DFT results

B3LYP-D4/C-PCM run on second intermediate in the aqueous cleavage of the Si-N bond of Si(OH)3-N(SiH3)2 (a cluster model of silicon nitride) by water (helped by ethylenediamine), 3 further explicit waters, etchant at 1 mol/L, associative path; at this point: adduct finished: Si-N bond distance (bond to the leaving group) = 2.071 Å
r2SCAN + Boltzmann transport with a constant mean free path run on δ-HfN, geometry optimized at the r²SCAN level (remark: this method missed its lab check) finished: ordinary low-field Hall coefficient RH at 295 K (negative for electrons) = -1.18 ×10⁻¹⁰ m³/C
DFT-LDA run on polar orthorhombic Hf0.5Zr0.5O2 (S.G. 29, Pca21), 1.56% O site vacancies, uncompensated, (111) film, biaxial strain ε = -2%, one quasi-random cation arrangement in a Hf16Zr16O63 cell (remark: not checked against measurements) finished: tr(ε^S)/3 (static, relative) = 21.8, ε⊥ (static, normal to the film plane, fixed strain) = 23.1, average ion-clamped dielectric constant ε∞ = 5.58, static k value along the long a-axis at fixed strain = 19.3, static relative permittivity εr along the b axis at constant strain = 23.5, static k value along the polar c axis at fixed strain = 22.7
r²SCAN run on Hf0.5Zr0.5O2 in the polar orthorhombic Pca2_1 structure with La replacing 6.25% and Sc replacing 6.25% of the cations, charge-balanced by vacancies on 3.12% of the O sites, σ = 0, Hf14Zr14La2Sc2O62 SQS (one configuration), lowest path found for P reversal of 32 f.u., no constraint on the path (remark: not checked against measurements; the polar phase is strongly distorted) finished: ΔEsw (switching barrier) = 80.4 meV per formula unit
scalar-relativistic r2SCAN run on isolated neutral Mn–Se atom pair, lowest of the calculated electronic states finished: highest occupied molecular orbital energy at a separation of 2 Å = -5.26 eV
HSE06 on r2SCAN+rVV10 geometries run on Al0.67Sc0.33N (wurtzite), Ga content 16.7% of cation sites, stress-free, Al24Sc16Ga8N48 SQS supercell, one configuration (remark: this method missed its lab check) finished: calculated band gap (counting any defect levels) = 4.6 eV
transition-state theory with Eckart tunneling on r2SCAN-D4//ωB97X-D3(BJ) run on gas-phase reaction Si(CH3)3(NHSi(CH3)3) + SiH3OH → Si(CH3)3(OSiH3) + Si(CH3)3(NH2), second reactant: a molecular model of a lone silanol, in its smallest model; surface modeled: silica (remark: not checked against measurements) finished: log10 rate constant (cm3 molecule-1 s-1, 100 °C, high-P limit) = -25.8, log10 rate constant (cm3 molecule-1 s-1, 200 °C, high-P limit) = -23.6, log10 rate constant (cm3 molecule-1 s-1, 300 °C, high-P limit) = -22.2, log10 rate constant (cm3 molecule-1 s-1, 400 °C, high-P limit) = -21.3
a collision-limit estimate on ωB97M(2)//PBE0-D3(BJ) run on gas-phase reaction BH2(OH) → BH(OH) + H (remark: not checked against measurements) finished: common logarithm of an upper bound on the high-pressure-limit rate constant in s⁻¹ at 200 °C = -31.4, common logarithm of an upper bound on the high-pressure-limit rate constant in s⁻¹ at 300 °C = -23.0, common logarithm of an upper bound on the high-pressure-limit rate constant in s⁻¹ at 400 °C = -17.1
r2SCAN+rVV10 run on Si(100)-(2×1), with one Cl on each dimer atom, etch step (*Si)2(*SiCl)GeCl + Cl2(g) → (*Si)2GeCl2 + *SiCl2 (Cl2 breaking the Ge-Si dimer bond; Ge in place of the reacting Si atom), 1.18 nm² cell finished: equilibrium length of the newly formed Ge-Cl bond in the optimized product structure = 2.26 Å, equilibrium length of the newly formed Si-Cl bond in the optimized product structure = 2.11 Å
r2SCAN on HSE06 geometries run on periclase (MgO), oxygen-site carbon (C_{O}), charge +2, spin 1, about C2v symmetry, nucleus: Mg with 5 O at 2.01 to 2.14 Å and 1 C at 2.29 Å, 2.29 Å from the atom with the most spin, mean of 2 alike (remark: this charge is never the stable one; the isotropic part lacks core polarization) finished: isotropic part of the ²⁵Mg hyperfine tensor = -4.77 MHz, anisotropic ²⁵Mg hyperfine coupling constant b (A∥ = a + 2b) = -1.05 MHz
r²SCAN run on amorphous In-Ga-Zn oxide (In:Ga:Zn = 2:1:1), O atom (bonded to 3 In and 1 Zn; 3.66 Å from the defect) at interstitial H (charge +1; as a hydroxyl; nearest metals In at 2.6 Å, Ga at 2.6 Å, In at 2.7 Å, Ga at 2.8 Å and In at 2.8 Å) (remark: not checked against measurements; a learned potential made the glass; without the cell's charged background, about 0.2 eV higher per unit of positive charge; with the core hole its sign may differ) finished: O 1s binding energy shift in the initial-state approximation, relative to the O mean in the pristine film = 0.19 eV, change in the atom's initial-state O 1s binding energy on introducing the defect = 0.09 eV
GGA-PBEsol run on GaN (wurtzite), Sc content 16.7% of cation sites, stress-free, Ga40Sc8N48 SQS supercell, one configuration (remark: not checked against measurements) finished: electromechanical coupling coefficient k_t² = 4.0 %
DFT-LDA run on polar o-Hf0.5Zr0.5O2 co-doped with cation-site Y (6.25%) and anion-site F (3.12%), zero stress, single Hf15Zr15Y2O62F2 SQS cell, homogeneous polarization switching with polar and spacer layers interchanged (remark: not checked against measurements) finished: ΔEsw (switching barrier) = 69.3 meV per formula unit, energy offset of the reversed-polarization state from the starting state, without dopant migration = 37.8 meV per formula unit, spontaneous polarization Ps (half the switched charge along c) = 53.7 μC cm⁻²
r2SCAN+rVV10 run on Ca in place of Hf paired with a vacancy of O at the 180° domain wall on (010) in polar orthorhombic (Pca21) Hf0.5Zr0.5O2, with the tetragonal pattern reversed and the polar layers in register, which is locally Pbca, cations ordered in planes that alternate along c, charge 0, defect at (0, 0, 0) and (0.25, -0.25, 0.25) of the non-polar parent's cell, 3-fold O site, one defect per 53 Å² of wall finished: shortest calcium bond at the most stable domain-wall position = 2.16 Å, QTAIM (Bader) net charge of Ca at its lowest-energy position at the domain wall = 1.57 e, shortest calcium bond in the energetically preferred domain = 2.16 Å, Bader charge on Ca in the energetically favored domain = 1.57 e
HSE06 (relaxed in HSE06) + transition-state theory with r2SCAN prefactors run on interstitial H in amorphous Ga-Zn oxide (Ga:Zn = 1:5), 150-atom sample no. 2 (remark: a learned potential made the glass; the activation energy is too high, to judge by measurements) finished: log10 of the effective defect diffusivity in cm²/s at 100 °C, Fermi level at the conduction band minimum, including trapping at charge -1 = -18.3, log10 of the effective defect diffusivity in cm²/s at 200 °C, Fermi level at the conduction band minimum, including trapping at charge -1 = -14.7, log10 of the effective defect diffusivity in cm²/s at 300 °C, Fermi level at the conduction band minimum, including trapping at charge -1 = -12.4, log10 of the effective defect diffusivity in cm²/s at 400 °C, Fermi level at the conduction band minimum, including trapping at charge -1 = -10.7
transition-state theory on CCSD(T)//PBE0-D3(BJ) run on the gas-phase reaction AlEt3 → AlHEt2 + C2H4 (remark: not checked against measurements) finished: log10(k∞/s⁻¹) at 200 °C = -1.8, log10(k∞/s⁻¹) at 300 °C = 0.8, log10(k∞/s⁻¹) at 400 °C = 2.6
transition-state theory with Eckart tunneling on r2SCAN-D4//ωB97X-D3(BJ) run on the gas-phase ligand exchange TiCl4 + Al(CH3)3 → Ti(CH3)Cl3 + Al(CH3)2Cl (remark: not checked against measurements; overstated, as the saddle lies below the reactants) finished: log10 rate constant (cm3 molecule-1 s-1, 100 °C, high-P limit) = -13.9, log10 rate constant (cm3 molecule-1 s-1, 200 °C, high-P limit) = -14.0, log10 rate constant (cm3 molecule-1 s-1, 300 °C, high-P limit) = -14.0, log10 rate constant (cm3 molecule-1 s-1, 400 °C, high-P limit) = -14.0
ωB97M-V/SMD//B3LYP-D4 run on H3PO4-promoted aqueous-phase hydrolysis of the Si-O linkage in the Si(OSiH3)2Cl-OSiH3 cluster representing SiO2, 3 added explicit waters, c(etchant) = 1 mol/L, along the associative path (remark: this method missed its lab check) finished: ΔG‡ at 25 °C (maximum rise in G from the reactants or any prior minimum) = 82.6 kJ/mol, log10(k_Eyring/s⁻¹) per bond at 25 °C with 1 mol/L etchant = -1.7, log k2 (Eyring, per bond, k2 in M⁻¹ s⁻¹, 25 °C, infinite dilution) = -1.7
r2SCAN+rVV10 run on amorphous Si40O40N18C10H14 cell representing SiOCN with 11 at.% H, reaction Si-C + HF → Si-F + H-C of one molecule with one Si-C bond, at one 1.84 Å bond picked for a low transition state, with the attacked Si bonded to 2 O, 1 N and 1 C, and the leaving C to 4 Si at angles of 96°, 103° and 119° to the bond, with the molecule beside it, before it reacts (remark: the glass is a bond-switching model) finished: leaving-group distance d(Si–C_lg) at the attacked Si = 1.84 Å, distance between the attacked Si and the F of the molecule = 6.29 Å, r(F_mol···H_transferred) = 0.95 Å, C(leaving)–H(transferred) distance = 7.18 Å
RPBE//rev-vdW-DF2 run on SiH4* → SiH3* + H* on Mo(110) precovered with 6.2 Br/nm², 1.12 nm² surface supercell (remark: an adsorbed state may be short-lived; it may split as it lands) finished: forward activation barrier from the adsorbed reactant = 0.08 eV
HSE06-D3(BJ)//r2SCAN+rVV10 run on HfF4(100), ligand transfer F* + SiHCl(CH3)2 → Cl* + SiHF(CH3)2, which hands Cl to a top Hf atom (originally bonded to 6 F), 1.52 nm² cell (remark: not checked against measurements) finished: reactant adsorption energy before reaction (negative means binding) = -0.95 eV, energy of the separated products relative to the separated reactants = -0.15 eV, reaction energy from the separated reactants to the adsorbed products, before desorption = -0.99 eV, product desorption energy = 0.84 eV
harmonic transition-state theory on RPBE//rev-vdW-DF2 run on reaction NbH3Cp2* → NbH2Cp2* + H* on Si-terminated NbSi2(10-12) precovered with 4.9 I per nm², 2.05 nm² surface supercell (remark: the barrier may be far too high, as the path may not begin at the reactant's lowest pose; the layer rearranges into a higher form than its reference, and a lower one may exist; may be too fast, as any rise to the separated fragments isn't counted) finished: log10(sr) at 300 °C, with sr the reactive sticking coefficient without blocking by the layer = -33.7
HSE06 + one-dimensional multiphonon theory run on 4H-SiC (P63mc), carbon-site beryllium (Be_{C}), C k-site, spin moment 2 μB at q = +2, 3 μB at q = +1, not the ground-state structure at q = +2 but a metastable one (remark: it has rearranged away from the named sites; one charge is never the lowest (negative U); one vibration describes it poorly; such values missed their lab check badly, and real capture can be far faster) finished: σp (direct multiphonon, 300 K, q = +1) = 9.1e-18 cm², σp (direct multiphonon, 150 K, q = +1) = 1.2e-18 cm², σp (direct multiphonon, 450 K, q = +1) = 3.2e-17 cm², hole capture coefficient Cp at 300 K by direct multiphonon capture, initial charge state +1 = 8.3e-11 cm³/s, Ea of the hole-capture cross-section σp(T) around 300 K (initial charge state q = +1) = 0.08 eV
r²SCAN run on β-Si3N4, nitrogen vacancy (V_{N}), charge +3, on the N site with 3 Si at 1.73 Å, atom: Si with 3 N at 1.66 Å, 2.4 Å from the defect finished: ground-state partial charge on silicon from Bader analysis = 2.96 e, Si Bader charge variation ΔQ with respect to the perfect lattice = -0.12 e